Computed values

compound; case; theory; remark; result
CO/m-HfO2(-111) adsorption system, fluorinated surface with 18.3 fluorine atoms/nm²; molecularly adsorbed at 0.76 per nm²; HSE06-D3//r2SCAN+rVV10; "not checked against measurements; the surface is metastable, as it has a lower form"; adsorption energy (negative if bound) -0.37 eV
Si2Cl6 adsorption on NH2- and H-covered Si(100)-2×1, one NH2 and one H per dimer, all NH2 on the same side of the row; molecularly adsorbed at 0.85 per nm²; rev-vdW-DF2//r2SCAN+rVV10; not checked against measurements; adsorption energy (negative if bound) -0.59 eV
Ru(acac)3(ads) on Ru(0001); acac: acetylacetonate; r2SCAN+rVV10//rev-vdW-DF2; "the same calculation in rev-vdW-DF2 missed its lab check; an adsorbed state has a lower form, perhaps behind a barrier"; "adsorption energy (negative if bound) -3.80 eV; formation energy (against Ru(s), CH4(g), H2O(g) and H2(g)) 15.12 eV"
HF* on Al-terminated θ-CuAl2(001) with 10.9 F* per nm² already present; 1.46 nm² of surface per periodic cell; optB88-vdW//rev-vdW-DF2; "the same calculation in rev-vdW-DF2 missed its lab check on clean surfaces; the surface itself rearranges; the layer rearranges into a lower form than its reference; the layer has a lower arrangement that the search missed; the search may have missed a lower arrangement of the layer; may include a further rebuilding of the surface"; adsorption energy (negative if bound) -0.91 eV